Simulation summary

Task: estimate the r2SCAN+rVV10 result for PdBiPo (P2₁3, no. 198).
Answer: calculated density 11.09 g/cm^3, ΔE vs. competing phases -10 meV atom⁻¹, cohesion energy 3.41 eV/atom and electronic DOS g(E_F) 0.45 per eV per atom

Q: What does r2SCAN+rVV10 give for NaBaC₈ (Pmmm, no. 47)?
A: The calculated density is 3.72 g/cm^3, the cohesion energy is 6.51 eV/atom and the electronic DOS g(E_F) is 0.271 per eV per atom.

Measurements on ScF3 (Pm-3m) find a density of 2.5 g/cm³ and a cohesive energy of 5.86 eV per atom (heats of formation).
Task: estimate the r2SCAN result for scandium trifluoride (ScF₃) (P6/mmm, no. 191).
Answer: calculated density 2.37 g/cm^3, ΔE vs. competing phases 9 meV atom⁻¹ and cohesion energy 5.91 eV/atom

Task: estimate the r2SCAN+U result for Nd₂CoAlO₆ (R3̄, no. 148).
Answer: calculated density 7.33 g/cm^3 and ΔE vs. competing phases -7 meV atom⁻¹

In experiments on NaBeAs (Ni2In type, P63/mmc), the density is 3.16 g/cm³ (directly measured density).
Task: estimate the r2SCAN+rVV10 result for NaBeAs (P-6m2).
Answer: calculated density 3.15 g/cm^3, ΔE vs. competing phases 25 meV atom⁻¹ and cohesion energy 3.19 eV/atom

Q: What does r2SCAN give for Y5HfCu6Si6 (P-31m)?
A: The calculated density is 6.00 g/cm^3, the ΔE vs. competing phases is 36 meV atom⁻¹, the cohesion energy is 5.04 eV/atom and the electronic DOS g(E_F) is 0.59 per eV per atom.

Q: What does r2SCAN+rVV10 give for In₇N₅ (P3m1, no. 156)?
A: The calculated density is 6.93 g/cm^3, the ΔE vs. competing phases is 49 meV atom⁻¹, the cohesion energy is 3.62 eV/atom and the electronic DOS g(E_F) is 0.08 per eV per atom.

Q: What does r2SCAN give for Na₂NbSbO₆ (P2₁/c, no. 14)?
A: The calculated density is 5.13 g/cm^3, the ΔE vs. competing phases is 11 meV atom⁻¹ and the cohesion energy is 5.07 eV/atom.

Q: What does r2SCAN give for Zr₃Sb (I4̄, no. 82)?
A: The calculated density is 7.07 g/cm^3, the ΔE vs. competing phases is -18 meV atom⁻¹, the cohesion energy is 5.48 eV/atom and the electronic DOS g(E_F) is 0.60 per eV per atom.

Task: estimate the r2SCAN+rVV10 result for cesium tribromide (CsBr₃) (Pnma, no. 62).
Answer: calculated density 4.08 g/cm^3, ΔE vs. competing phases -14 meV atom⁻¹ and cohesion energy 2.41 eV/atom

Q: What does r2SCAN+rVV10 give for Sn4TeSe7 (P3m1)?
A: The calculated density is 5.88 g/cm^3 and the cohesion energy is 3.34 eV/atom.

Measurements on WO3 (P21/c) find a density of 7.16 g/cm³.
Task: estimate the r2SCAN+U result for tungsten(VI) oxide (WO₃) (C2/m, no. 12).
Answer: calculated density 6.99 g/cm^3

Task: estimate the r2SCAN+rVV10 result for ordered K₀.₂₅Na₁.₇₅BeI₄ (Pm, no. 6).
Answer: calculated density 3.76 g/cm^3, ΔE vs. competing phases 21 meV atom⁻¹ and cohesion energy 2.82 eV/atom

Q: What does PBEsol give for RuOsAu₃Al₃ (P4mm, no. 99)?
A: The calculated density is 13.52 g/cm^3 and the electronic DOS g(E_F) is 0.39 per eV per atom.

Task: estimate the r2SCAN+rVV10 result for pyrochlore silver antimonate.
Answer: calculated density 6.85 g/cm^3, ΔE vs. competing phases -49 meV atom⁻¹ and cohesion energy 4.10 eV/atom

Task: estimate the PBE result for Zr₄PdZn (Cmmm, no. 65).
Answer: calculated density 7.27 g/cm^3, ΔE vs. competing phases 3 meV atom⁻¹, cohesion energy 5.27 eV/atom and electronic DOS g(E_F) 0.60 per eV per atom